crystal  space group  method  result
AsIrSe  Pca2₁  r²SCAN  electron mass (along c) 0.68 m_e; electron mass (along a) 0.75 m_e; electron mass (along b) 0.81 m_e
AsInK  C2/m  r²SCAN+rVV10  electron mass (along b) 0.17 m_e; electron mass (at 11° from [10−1]) 0.28 m_e; electron mass (at 21° from the normal to the ab plane) 0.68 m_e
NaO₄OsRb  I4̄  r²SCAN  electron mass (in the ab plane) 3.5 m_e; electron mass (along c) 5.8 m_e
C₁₄H₁₄N₆O  Cc  r²SCAN+rVV10  electron mass (at 2° from c) 4.8 m_e; electron mass (at 2° from the normal to the bc plane) 12 m_e; electron mass (along b) 15 m_e
AgAsOTh  P4/nmm  r²SCAN  electron mass (in the ab plane) 0.16 m_e; electron mass (along c) 1.1 m_e
T-La2CuO4  I4/mmm  r²SCAN  electron mass (in the ab plane) 1.1 m_e
O₆SbSr₂Tm  P2₁/c  r²SCAN  electron mass (along b) 0.41 m_e; electron mass (at 14° from the normal to the bc plane) 0.43 m_e; electron mass (at 14° from c) 0.44 m_e
OsO4  I-42m  r²SCAN+rVV10  electron mass (in the ab plane) 2.4 m_e; electron mass (along c) 1.6 m_e
Ba₃C₅F₂La₂O₁₅  C2/m  r²SCAN  electron mass (along b) 30 m_e
La₂N₂Se  C2/c  r²SCAN  electron mass (along c) 0.39 m_e; electron mass (along b) 0.61 m_e; electron mass (normal to the bc plane) 0.71 m_e
O₃Rb₂Se  P321  r²SCAN  electron mass (in the ab plane) 1.5 m_e; electron mass (along c) 2.2 m_e
PaSe₄Tm  C2/m  r²SCAN+rVV10  electron mass (along b) 3.1 m_e; electron mass (at 3° from c) 11 m_e
Ba2SrPoO6  R-3  r²SCAN  electron mass (in the ab plane) 0.68 m_e; electron mass (along c) 0.62 m_e
C7H6BrN3O  P-1  r²SCAN+rVV10  electron mass (at 18° from [10−1]) 2.1 m_e; electron mass (at 32° from [101]) 4.3 m_e; electron mass (at 18° from [1−10]) 9.1 m_e
BiCu₄FePbS₆  Pmc2₁  r²SCAN  electron mass (along a) 5.2 m_e; electron mass (along c) 5.5 m_e; electron mass (along b) 11 m_e
BrCl₅Ru  C2/c  r²SCAN+rVV10  electron mass (along [101]) 5.9 m_e; electron mass (along b) 9.9 m_e; electron mass (at 18° from [10−1]) 42 m_e
K2CrO4  Pnma  r²SCAN  electron mass (along a) 6.1 m_e; electron mass (along c) 11 m_e; electron mass (along b) 15 m_e
CrGe₂S₁₄Y₆  P1  r²SCAN  electron mass (at 25° from a) 4.9 m_e; electron mass (at 8° from [110]) 7.3 m_e; electron mass (at 5° from the normal to the ab plane) 32 m_e
CaH₄O₈P₂  P1̄  r²SCAN  electron mass (at 13° from [111]) 0.52 m_e; electron mass (at 4° from a) 0.56 m_e; electron mass (at 10° from [01−1]) 0.58 m_e
alpha-NiMoO4  C2/m  r²SCAN+U  electron mass (at 5° from c) 3.2 m_e; electron mass (along b) 11 m_e; electron mass (at 5° from the normal to the bc plane) 11 m_e
Cd₂O₆PaSc  R3  r²SCAN  electron mass (in the ab plane) 0.52 m_e; electron mass (along c) 0.57 m_e
N₂O₆Zn  R3  r²SCAN+rVV10  electron mass (in the ab plane) 0.84 m_e
BrOPr  P4/nmm  r²SCAN  electron mass (in the ab plane) 0.99 m_e; electron mass (along c) 0.87 m_e
LaO₆PaSr₂  P2₁/c  r²SCAN  electron mass (at 17° from a) 15 m_e; electron mass (at 17° from the normal to the ab plane) 41 m_e
Li2MnCl6  P21/c  r²SCAN+U  electron mass (at 11° from the normal to the bc plane) 5.5 m_e; electron mass (along b) 7.4 m_e; electron mass (at 11° from c) 9.9 m_e
O₂SSrZr  P4mm  r²SCAN  electron mass (in the ab plane) 1.9 m_e; electron mass (along c) 0.23 m_e
GaNpO₆Sr  P3̄1c  r²SCAN  electron mass (in the ab plane) 46 m_e
B₆BrNa₂O₁₀Rb  Pnma  r²SCAN  electron mass (along c) 0.50 m_e; electron mass (along b) 0.54 m_e; electron mass (along a) 0.58 m_e
Rb₂S₂SeZr  Cmcm  r²SCAN+rVV10  electron mass (along c) 0.32 m_e; electron mass (along a) 2.6 m_e; electron mass (along b) 6.5 m_e
CrNbO4  C2/m  r²SCAN+U  electron mass (at 3° from c) 0.89 m_e; electron mass (at 3° from the normal to the bc plane) 21 m_e; electron mass (along b) 25 m_e
C₅H₁₈N₂O₂₁Se₆V₃  P1  r²SCAN+U+rVV10  electron mass (along [110]) 8.7 m_e
Cl₈Rb₆Zn  R3̄  r²SCAN+rVV10  electron mass (in the ab plane) 0.59 m_e; electron mass (along c) 0.53 m_e